Calculated properties

Q: What does HSE give for magnesium substituting for silicon complexed with a silicon-on-carbon antisite (MgSi–SiC) in 4H-silicon carbide [P6₃mc, No. 186] (4H polytype, charge +3, spin 1/2, on the quasi-cubic site of C and the quasi-cubic site of Si, about Cs symmetry, nucleus: Si with 3 C at 1.83 to 1.91 Å and 1 Mg at 2.37 Å, with the most spin, mean of 2 alike) (remark: the isotropic part lacks core polarization)?
A: The eigenvalue of A(²⁹Si) closest to zero is -95.8 MHz, the ²⁹Si principal hyperfine coupling constant (intermediate in magnitude) is -97.1 MHz and the largest-magnitude principal component of A(²⁹Si) is -211 MHz.

Task: estimate the HSE result for a substitutional bismuth dopant complexed with a substitutional platinum dopant (BiSi–PtSi) in silicon (charge 0, spin 1/2, about Cs symmetry, nucleus: Si with 4 Si at 2.35 to 2.36 Å, 3.47 Å from the atom with the most spin) (remark: the ground state is unsure; the isotropic part lacks core polarization).
Answer: eigenvalue of A(²⁹Si) closest to zero -17.7 MHz, ²⁹Si principal hyperfine coupling constant (intermediate in magnitude) -19.3 MHz and largest-magnitude principal component of A(²⁹Si) -27.9 MHz